Calculated properties

With PET-OMat-S (machine-learned potential), we obtain for Li2MnSiSe4 [I-4, #82] an E_form of -0.79 eV atom⁻¹.
With DFT-LDA, we obtain for As4S3 [R-3m] (remark: doubtful: it relaxed to a cell whose proportions differ from the given one's by over 8%) an E_form of -0.20 eV atom⁻¹.
With DFT (PBEsol), we obtain for gillespite-type SrCrSi4O10 an E_form of -2.74 eV atom⁻¹.
Calculations on WPt7 [Fm-3m, #225] with LAK (remark: doubtful: it includes the strain energy of another functional's geometry) yield an E_form of -0.01 eV atom⁻¹.
With r2SCAN meta-GGA, we obtain for Ta2IrAl3 [P6_3/mmc, #194] an E_form of -0.66 eV atom⁻¹.
Calculations on CaMgPb2P4 [Ama2] with rSCAN (remark: doubtful: it includes the strain energy of another functional's geometry) yield an E_form of -0.20 eV atom⁻¹.
Calculations on TiCoBi [F-43m, #216] with PET-OMat-S (machine-learned potential) yield an E_form of -0.29 eV atom⁻¹.
Calculations on C10H2F4O2S [P-1, #2] with PBEsol+D3(BJ) yield an E_form of -0.38 eV atom⁻¹.